First-principles data

r2SCAN+rVV10 predicts that the removal of one surface atom as HfF4(g) on amorphous HfO₂ surface with a starting OH density of 6.7 nm⁻², of which 5.0 nm⁻² has been replaced by fluorine (1.20 nm² cell) (remark: not checked against measurements; a rebuilt layer, which a real surface needn't reach; an upper bound; one patch of a glass that a learned potential made) has a removal energy (at the easiest site found, with any ligands taken from the surface) of 5.30 eV.